Simulation summary

crystal	symmetry	theory	result
BaYbZn2Sn2	P-3m1, no. 164	DFT-r2SCAN	average volume of barium atoms by Bader partitioning 30.6 Å3; average volume of ytterbium atoms by Bader partitioning 17.1 Å3; average volume of zinc atoms by Bader partitioning 20.9 Å3; average volume of tin atoms by Bader partitioning 36.2 Å3
NaBaCeCl6	P-31c, no. 163	r2SCAN+U	mean atomic volume 32.7 Å^3/atom
C4H4N2OS	P21/c	r2SCAN+rVV10	S quadrupolar coupling constant C_Q (absolute value) 31.3 MHz; maximum sulfur nuclear quadrupole resonance (NQR) frequency 17.6 MHz
HfZn2Al3	Cmmm, no. 65	DFT-r2SCAN	optical reflectivity R at 450 nm 62 %; optical reflectivity R at 550 nm 60 %; optical reflectivity R at 633 nm 59 %; optical reflectivity R at 650 nm 59 %
Ra3Sc2O5F2	I4/mmm	r2SCAN shifted to the HSE06 gap	refractive index perpendicular to the c axis at 589 nm 1.95; refractive index n in the crystallographic c direction at λ = 589 nm 1.93
Ni4RhCu4	I4/mmm	DFT-r2SCAN	average volume of nickel atoms by Bader partitioning 11.0 Å3; average volume of rhodium atoms by Bader partitioning 14.5 Å3; average volume of copper atoms by Bader partitioning 10.9 Å3
ordered Ba3AuI1.5Br0.5	C2/m, no. 12	r2SCAN+rVV10	EFG V_zz (Br) 3.23 ×10²¹ V/m²; Br quadrupolar asymmetry parameter η_Q 0.05; Br quadrupolar coupling constant C_Q (absolute value) 24.1 MHz; maximum bromine nuclear quadrupole resonance (NQR) frequency 12.1 MHz
AmTeO5	P-1, no. 2	r2SCAN shifted to the HSE06 gap	static index of refraction (electronic only) 2.14; high-frequency relative permittivity 4.60; n at 589 nm 2.32; static electronic birefringence 0.275; birefringence at a wavelength of 589 nm 0.365; direct-transition absorption onset at α = 1 × 10⁴ cm⁻¹ 2.44 eV